Q: What does r2SCAN give for Ga2AuPdBa (P4/nmm, #129)?
A: The number of electrons in occupied 5p states per Ba atom is 5.9, the centroid of the occupied Ba 5p PDOS (E_F = 0) is -13.47 eV, the number of electrons in occupied 4d states per Pd atom is 9.4, the centroid of the occupied Pd 4d PDOS (E_F = 0) is -3.21 eV, the number of electrons in occupied 5d states per Au atom is 9.6 and the centroid of the occupied Au 5d PDOS (E_F = 0) is -4.92 eV.

Task: estimate the r2SCAN result for Ga3ZnCu4La2 (P-4m2, #115).
Answer: number of electrons in occupied 3d states per Zn atom 10, centroid of the occupied Zn 3d PDOS (E_F = 0) -7.35 eV, number of electrons in occupied 4s states per Ga atom 1.3, centroid of the occupied Ga 4s PDOS (E_F = 0) -6.35 eV, number of electrons in occupied 4p states per Ga atom 2.6 and centroid of the occupied Ga 4p PDOS (E_F = 0) -2.29 eV

Task: estimate the r2SCAN result for Mg4PdGa3 (P4/mmm).
Answer: number of electrons in occupied 4d states per Pd atom 9.6, centroid of the occupied Pd 4d PDOS (E_F = 0) -3.23 eV, number of electrons in occupied 4s states per Ga atom 1.6, centroid of the occupied Ga 4s PDOS (E_F = 0) -6.13 eV, number of electrons in occupied 4p states per Ga atom 2.9 and centroid of the occupied Ga 4p PDOS (E_F = 0) -3.00 eV

Q: What does r2SCAN give for CsPr(SO4)2 (cesium praseodymium sulfate) (Pnna, #52)?
A: The number of electrons in occupied 2p states per O atom is 4.9 and the barycentre of the filled part of the O 2p band referenced to the valence band edge E_v is -2.55 eV.

Q: What does r2SCAN give for GaTi2ScN (P4/mmm, #123)?
A: The number of electrons in occupied 4p states per Ga atom is 2.7, the centroid of the occupied Ga 4p PDOS (E_F = 0) is -2.48 eV, the number of electrons in occupied 2p states per N atom is 4.2 and the centroid of the occupied N 2p PDOS (E_F = 0) is -5.31 eV.

Task: estimate the r2SCAN result for Ga13Mg2 (R-3m, #166).
Answer: number of electrons in occupied 4s states per Ga atom 1.1, centroid of the occupied Ga 4s PDOS (E_F = 0) -6.09 eV, number of electrons in occupied 4p states per Ga atom 2.1 and centroid of the occupied Ga 4p PDOS (E_F = 0) -3.83 eV

Q: What does r2SCAN give for KYP4O12 (potassium yttrium polyphosphate) (P21, #4)?
A: The number of electrons in occupied 3p states per K atom is 6.0, the barycentre of the filled part of the K 3p band referenced to the valence band edge E_v is -10.77 eV, the number of electrons in occupied 4d states per Y atom is 1.1, the barycentre of the filled part of the Y 4d band referenced to the valence band edge E_v is -3.69 eV, the number of electrons in occupied 3p states per P atom is 1.1 and the barycentre of the filled part of the P 3p band referenced to the valence band edge E_v is -5.74 eV.

Q: What does r²SCAN+U give for MnMg3O4 (Pmmm, #47)?
A: The number of electrons in occupied 3d states per Mn atom is 5.2, the barycentre of the filled part of the Mn 3d band referenced to the valence band edge E_v is -2.60 eV, the number of electrons in occupied 2p states per O atom is 5.5 and the barycentre of the filled part of the O 2p band referenced to the valence band edge E_v is -3.90 eV.

Q: What does r2SCAN give for AlInRh2 (P4/mmm, #123)?
A: The number of electrons in occupied 3p states per Al atom is 2.0 and the centroid of the occupied Al 3p PDOS (E_F = 0) is -4.28 eV.

Q: What does r2SCAN give for Lu2Pd2O7 (Fd-3m)?
A: The number of electrons in occupied 5d states per Lu atom is 1.1, the barycentre of the filled part of the Lu 5d band referenced to the valence band edge E_v is -3.23 eV, the number of electrons in occupied 4f states per Lu atom is 14, the barycentre of the filled part of the Lu 4f band referenced to the valence band edge E_v is -2.08 eV, the number of electrons in occupied 4d states per Pd atom is 7.9 and the barycentre of the filled part of the Pd 4d band referenced to the valence band edge E_v is -3.46 eV.

Task: estimate the r2SCAN result for HfF4 (P21/c).
Answer: number of electrons in occupied 5d states per Hf atom 1.4, barycentre of the filled part of the Hf 5d band referenced to the valence band edge E_v -3.18 eV, number of electrons in occupied 2p states per F atom 5.5 and barycentre of the filled part of the F 2p band referenced to the valence band edge E_v -1.81 eV

Q: What does r2SCAN give for Zn3IrY3 (C2/m, #12)?
A: The number of electrons in occupied 4d states per Y atom is 2.3, the centroid of the occupied Y 4d PDOS (E_F = 0) is -1.90 eV, the number of electrons in occupied 5d states per Ir atom is 8.3, the centroid of the occupied Ir 5d PDOS (E_F = 0) is -2.58 eV, the number of electrons in occupied 3d states per Zn atom is 9.9 and the centroid of the occupied Zn 3d PDOS (E_F = 0) is -7.27 eV.

Q: What does r²SCAN+rVV10 give for CsCl-type CsBr (Pm-3m)?
A: The number of electrons in occupied 5p states per Cs atom is 6.0, the barycentre of the filled part of the Cs 5p band referenced to the valence band edge E_v is -6.68 eV, the number of electrons in occupied 4p states per Br atom is 5.8 and the barycentre of the filled part of the Br 4p band referenced to the valence band edge E_v is -0.54 eV.

Q: What does r2SCAN give for ZrInCuSe3 (P21/m, #11)?
A: The number of electrons in occupied 3d states per Cu atom is 9.7, the barycentre of the filled part of the Cu 3d band referenced to the valence band edge E_v is -2.49 eV, the number of electrons in occupied 5s states per In atom is 1.9, the barycentre of the filled part of the In 5s band referenced to the valence band edge E_v is -3.45 eV, the number of electrons in occupied 5p states per In atom is 0.9 and the number of electrons in occupied 4d states per Zr atom is 2.7.

Task: estimate the r2SCAN result for V4GeSiN2 (P-6m2, #187).
Answer: number of electrons in occupied 3d states per V atom 3.8, centroid of the occupied V 3d PDOS (E_F = 0) -2.75 eV, number of electrons in occupied 4s states per Ge atom 1.5, centroid of the occupied Ge 4s PDOS (E_F = 0) -9.22 eV, number of electrons in occupied 4p states per Ge atom 2.8 and centroid of the occupied Ge 4p PDOS (E_F = 0) -3.98 eV

Q: What does r2SCAN give for GaRh4La2As3 (P-4m2, #115)?
A: The number of electrons in occupied 5d states per La atom is 2.1, the centroid of the occupied La 5d PDOS (E_F = 0) is -2.78 eV, the number of electrons in occupied 4f states per La atom is 0.2, the centroid of the occupied La 4f PDOS (E_F = 0) is -2.00 eV, the number of electrons in occupied 4d states per Rh atom is 8.3 and the centroid of the occupied Rh 4d PDOS (E_F = 0) is -2.83 eV.